Calculated properties

crystal & case & functional & remark & result \\
\hline
the gas-phase reaction MoCl5 + Si(OCH3)(OSiH3)3 → Mo(OSi(OSiH3)3)Cl4 + CH3Cl & second reactant: a molecular model of a methoxy group; surface modeled: silica & ωB97X-D3(BJ) & - & d(Mo–O) of the new bond in the first product 1.76 Å; Mayer's bond order for the new molybdenum-oxygen bond in the first-listed product 1.16; partial atomic charge (Hirshfeld) on Mo in product 1 0.75 e; r(C–Cl) for the bond formed in the second product 1.77 Å; C–Cl Mayer bond order in the second product (new bond) 0.97; Hirshfeld (stockholder) charge on the second product's C atom -0.08 e \\
transition state of the gas-phase oxygen transfer MoOF4 + CO → MoF4 + CO2 & on the singlet surface & ωB97X-D3(BJ) & spin-contaminated & interatomic distance R(Mo-O) of the cleaving bond 1.77 Å; order of the breaking molybdenum-oxygen bond from Mayer analysis 1.25; forming C–O bond length 1.60 Å; forming-bond C-O Mayer BO 0.59 \\
gaseous MoOCl(NEt2) & name: chloro(diethylamido)oxomolybdenum & ωB97X-D3(BJ) & a ground state's spin is unsure & r(Mo-O) 1.661 Å; r(Mo-Cl) 2.305 Å; r(Mo-N) 1.939 Å; ∠Cl–Mo–N 116 °; ∠Cl–Mo–O 118 °; ∠N–Mo–O 120 ° \\
gas-phase reaction MoH2Cp2 + Si(OH)2(OSiH3)2 → MoH(OSi(OH)(OSiH3)2)Cp2 + H2 & second reactant: a molecular model of a geminal silanol; surface modeled: silica & ωB97X-D3(BJ) & - & d(Mo–O) of the new bond in the first product 2.07 Å; Mayer's bond order for the new molybdenum-oxygen bond in the first-listed product 0.58; partial atomic charge (Hirshfeld) on Mo in product 1 0.51 e; distance between the two newly bonded H atoms in the second product 0.76 Å; Mayer bond order of the new H-H bond in the second product 1.00 \\
gaseous MoO2(NH2)⁻ & singlet, anion of: amidodioxomolybdenum & ωB97X-D3(BJ) & - & centre-to-ligand Mo–O distance 1.719 Å; r(Mo-N) 1.980 Å; ∠N–Mo–O 120 °; angle subtended at Mo by two O atoms 120 ° \\
gas-phase reaction MoO2Br2 + Si(OH)2(OSiH3)2 → MoO2(OSi(OH)(OSiH3)2)Br + HBr & second reactant: a molecular model of a geminal silanol; surface modeled: silica & ωB97X-D3(BJ) & - & d(Mo–O) of the new bond in the first product 1.85 Å; Mayer's bond order for the new molybdenum-oxygen bond in the first-listed product 0.88; partial atomic charge (Hirshfeld) on Mo in product 1 0.92 e; r(H–Br) for the bond formed in the second product 1.42 Å; H–Br Mayer bond order in the second product (new bond) 0.99 \\
gaseous MoO2Cl2 & name: dichlorodioxomolybdenum & ωB97X-D3(BJ) & - & centre-to-ligand Mo–O distance 1.656 Å; centre-to-ligand Mo–Cl distance 2.243 Å; angle subtended at Mo by two Cl atoms 112 °; Cl-Mo-O bond angle (min.) 109 °; widest angle at molybdenum between Mo–Cl and Mo–O bonds 110 °; angle subtended at Mo by two O atoms 107 ° \\
gas-phase reaction MoOF4 + Si(OH)(NH2)3 → MoO(OSi(NH2)3)F3 + HF & second reactant: a molecular model of a silanol on nitride; surface modeled: silicon nitride & ωB97X-V & the new group bends back onto the metal, which a surface may not allow & d(Mo–O) of the new bond in the first product 1.87 Å; Mayer's bond order for the new molybdenum-oxygen bond in the first-listed product 0.99; partial atomic charge (Hirshfeld) on Mo in product 1 1.03 e \\
gaseous MoO2(NMe2)2⁺ & doublet, cation of: bis(dimethylamido)dioxomolybdenum & ωB97X-D3(BJ) & - & centre-to-ligand Mo–O distance 1.671 Å; min. Mo-N distance (centre to ligand) 1.907 Å; maximum Mo–N distance (central atom to ligand) 2.066 Å; angle subtended at Mo by two N atoms 103 °; N-Mo-O bond angle (min.) 107 °; widest angle at molybdenum between Mo–N and Mo–O bonds 112 ° \\
gaseous MoO2HCl⁻ & doublet, anion of: chlorohydridodioxomolybdenum & ωB97X-D3(BJ) & - & centre-to-ligand Mo–O distance 1.709 Å; r(Mo-H) 1.718 Å; r(Mo-Cl) 2.372 Å; ∠Cl–Mo–H 93 °; ∠Cl–Mo–O 114 °; H-Mo-O bond angle (min.) 105 ° \\
gas-phase proton-transfer reaction MoO₂Cl₂ + CH₃OH → MoO₂(CH₃O)Cl + HCl & - & ωB97X-D3(BJ) & - & d(Mo–O) of the new bond in the first product 1.84 Å; Mayer's bond order for the new molybdenum-oxygen bond in the first-listed product 0.94; partial atomic charge (Hirshfeld) on Mo in product 1 0.94 e; r(H–Cl) for the bond formed in the second product 1.28 Å; H–Cl Mayer bond order in the second product (new bond) 0.99 \\
gas-phase reaction MoOF4 + Si(OH)(OSiH3)3 → MoO(OH)F3 + SiF(OSiH3)3 & second reactant: a molecular model of a lone silanol; surface modeled: silica & ωB97X-D3(BJ) & - & d(Mo–O) of the new bond in the first product 1.85 Å; Mayer's bond order for the new molybdenum-oxygen bond in the first-listed product 1.08; partial atomic charge (Hirshfeld) on Mo in product 1 1.10 e; r(Si–F) for the bond formed in the second product 1.58 Å; Si–F Mayer bond order in the second product (new bond) 1.22; partial atomic charge (Hirshfeld) of the reaction-center Si in product 2 0.63 e \\
gas-phase reaction MoOF4 + HOSiH2OSiH2OH → MoO(OSiH2OSiH2OH)F3 + HF & second reactant: a molecular model of a pair of neighbouring silanols; surface modeled: silica & ωB97X-D3(BJ) & the new group bends back onto the metal, which a surface may not allow & d(Mo–O) of the new bond in the first product 1.85 Å; Mayer's bond order for the new molybdenum-oxygen bond in the first-listed product 0.96; partial atomic charge (Hirshfeld) on Mo in product 1 1.05 e \\
third transition state in the aqueous cleavage of the Mo-O bond of MoO2(OH)-OMoO2OH (a cluster model of MoO3) by acetic acid & 3 further explicit waters, etchant at 1 mol/L, a path on which the metal first binds the new group; at this point: H transfer & B3LYP-D4/C-PCM & - & length of the Mo–O bond to the leaving group 2.264 Å; absolute value of the imaginary frequency 689 cm⁻¹ \\
first intermediate in the aqueous cleavage of the Mo-O bond of MoO2(OH)-OMoO2OH (a cluster model of MoO3) by H2O2 (keeping its O-O bond) & 3 further explicit waters, etchant at 1 mol/L, a path on which the metal first binds the new group; at this point: with the bond whole and a new group other than water on the metal & B3LYP-D4/C-PCM & - & length of the Mo–O bond to the leaving group 1.871 Å \\
gas-phase reaction MoO2Br2 + Si(OSiH3)3 → MoOBr2 + Si(O)(OSiH3)3 & second reactant: a molecular model of an E′ centre, which is a threefold Si with an unpaired electron; surface modeled: silica & ωB97X-D3(BJ) & - & d(Mo-O) for the reacting bond of reactant 1 1.66 Å; MBO of the reacting Mo–O bond in reactant 1 2.00; Mo partial charge in the first reactant (Hirshfeld scheme) 0.83 e \\
gaseous Mo(O)H⁻ & quintet, anion of: hydridooxomolybdenum & ωB97X-D3(BJ) & a ground state's spin is unsure & r(Mo-O) 1.721 Å; r(Mo-H) 1.800 Å; ∠H–Mo–O 120 ° \\
gaseous Mo(O)EtCl⁺ & doublet, cation of: chloro(ethyl)oxomolybdenum & ωB97X-D3(BJ) & - & r(Mo-O) 1.621 Å; centre-to-ligand Mo–C distance 2.060 Å; r(Mo-Cl) 2.202 Å; ∠C–Mo–Cl 112 °; ∠C–Mo–O 105 °; ∠Cl–Mo–O 119 ° \\
gaseous MoO2Cl(NEtMe)⁺ & doublet, cation of: chloro(ethylmethylamido)dioxomolybdenum & ωB97X-D3(BJ) & the ion is at best metastable & centre-to-ligand Mo–O distance 1.651 Å; r(Mo-Cl) 2.218 Å; r(Mo-N) 2.096 Å; ∠Cl–Mo–N 114 °; Cl-Mo-O bond angle (min.) 112 °; widest angle at molybdenum between Mo–Cl and Mo–O bonds 114 ° \\
gas-phase reaction MoOCl4 + Si(OCH3)(OSiH3)3 → MoO(CH3O)Cl3 + SiCl(OSiH3)3 & second reactant: a molecular model of a methoxy group; surface modeled: silica & ωB97X-D3(BJ) & - & d(Mo–O) of the new bond in the first product 1.82 Å; Mayer's bond order for the new molybdenum-oxygen bond in the first-listed product 1.12; partial atomic charge (Hirshfeld) on Mo in product 1 0.86 e; r(Si–Cl) for the bond formed in the second product 2.06 Å; Si–Cl Mayer bond order in the second product (new bond) 1.12; partial atomic charge (Hirshfeld) of the reaction-center Si in product 2 0.57 e \\
gaseous MoO2Cl2(py)⁻ & doublet, anion of: dichlorodioxo(pyridine)molybdenum & ωB97X-D3(BJ) & - & centre-to-ligand Mo–O distance 1.713 Å; min. Mo-Cl distance (centre to ligand) 2.388 Å; maximum Mo–Cl distance (central atom to ligand) 2.393 Å; r(Mo-N) 2.311 Å; angle subtended at Mo by two Cl atoms 93 °; Cl-Mo-N bond angle (min.) 82 ° \\
gaseous MoO2Br2 & - & PBE0-D3(BJ) & - & d_Mo-O (central atom-ligand bond) 1.660 Å; d_Mo-Br (central atom-ligand bond) 2.392 Å; central Mo atomic charge from intrinsic atomic orbitals 1.49 e; net Bader charge on the Mo center 2.37 e \\
the gas-phase reaction MoCl5 + Si(OH)(NH2)3 → Mo(OSi(NH2)3)Cl4 + HCl & second reactant: a molecular model of a silanol on nitride; surface modeled: silicon nitride & ωB97X-D3(BJ) & - & d(Mo–O) of the new bond in the first product 1.73 Å; Mayer's bond order for the new molybdenum-oxygen bond in the first-listed product 1.29; partial atomic charge (Hirshfeld) on Mo in product 1 0.73 e; r(H–Cl) for the bond formed in the second product 1.28 Å; H–Cl Mayer bond order in the second product (new bond) 0.99 \\
gaseous Mo(acac)3 & acac: acetylacetonate & PBE0-D3(BJ) & - & molybdenum-oxygen bond length (central atom to ligand atom) 2.068 Å; net atomic charge of the central Mo (IAO analysis) 1.44 e; q_Bader of the central Mo 2.11 e \\
the gas-phase reaction MoH2Cp2 + HOSiH2OSiH2OH → MoH(OSiH2OSiH2OH)Cp2 + H2 & second reactant: a molecular model of a pair of neighbouring silanols; surface modeled: silica & ωB97X-D3(BJ) & - & d(Mo–O) of the new bond in the first product 2.07 Å; Mayer's bond order for the new molybdenum-oxygen bond in the first-listed product 0.56; partial atomic charge (Hirshfeld) on Mo in product 1 0.51 e; distance between the two newly bonded H atoms in the second product 0.76 Å; Mayer bond order of the new H-H bond in the second product 1.00 \\
the gas-phase oxygen transfer MoO3 + CO → MoO2 + CO2 & - & ωB97X-D3(BJ) & - & d(Mo-O) for the reacting bond of reactant 1 1.69 Å; MBO of the reacting Mo–O bond in reactant 1 1.84; Mo partial charge in the first reactant (Hirshfeld scheme) 1.13 e \\
gas-phase proton-transfer reaction MoCl₅ + CH₃OH → Mo(CH₃O)Cl₄ + HCl & - & ωB97X-D3(BJ) & - & d(Mo–O) of the new bond in the first product 1.76 Å; Mayer's bond order for the new molybdenum-oxygen bond in the first-listed product 1.16; partial atomic charge (Hirshfeld) on Mo in product 1 0.72 e; r(H–Cl) for the bond formed in the second product 1.28 Å; H–Cl Mayer bond order in the second product (new bond) 0.99 \\
gaseous MoOCl4 & name: tetrachlorooxomolybdenum & ωB97X-D3(BJ) & - & r(Mo-O) 1.627 Å; centre-to-ligand Mo–Cl distance 2.270 Å; Cl-Mo-Cl bond angle (min.) 86 °; ∠(Cl–Mo–Cl)_max 151 °; ∠Cl–Mo–O 104 ° \\
second transition state in the aqueous cleavage of the Mo-O bond of MoO2(OH)-OMoO2OH (a cluster model of MoO3) by acetic acid & 3 further explicit waters, etchant at 1 mol/L, a path on which the metal first binds the new group; at this point: Mo-O forms & B3LYP-D4/C-PCM & - & length of the Mo–O bond to the leaving group 1.992 Å; absolute value of the imaginary frequency 31 cm⁻¹; forming Mo–O bond distance 3.236 Å; entering group–reaction centre–leaving group angle 97 ° \\
gas-phase reaction MoO2Br2 + Si(OH)(CH3)(OSiH3)2 → MoO2(OSi(CH3)(OSiH3)2)Br + HBr & second reactant: a molecular model of a silanol beside a methyl; surface modeled: a low-k organosilicate & ωB97X-D3(BJ) & - & d(Mo–O) of the new bond in the first product 1.85 Å; Mayer's bond order for the new molybdenum-oxygen bond in the first-listed product 0.92; partial atomic charge (Hirshfeld) on Mo in product 1 0.92 e; r(H–Br) for the bond formed in the second product 1.42 Å; H–Br Mayer bond order in the second product (new bond) 0.99 \\
gaseous Mo(OAc)3 & name: tris(acetato)molybdenum & ωB97X-D3(BJ) & - & centre-to-ligand Mo–O distance 2.136 Å; O-Mo-O bond angle (min.) 61 °; ∠(O–Mo–O)_max 163 ° \\
second intermediate in the aqueous cleavage of the Mo-O bond of MoO2(OH)-OMoO2OH (a cluster model of MoO3) by HO2⁻ (keeping its O-O bond) & 3 further explicit waters, etchant at 1 mol/L, a path on which the metal first binds the new group; at this point: with the bond whole and a new group other than water on the metal & B3LYP-D4/C-PCM & - & length of the Mo–O bond to the leaving group 1.909 Å \\